Computed values

At the DFT (PBE) level, ordered AlAs₀.₅P₀.₅ [P2₁/m] shows a reciprocal of the direction-averaged inverse hole effective mass of 0.263 m₀.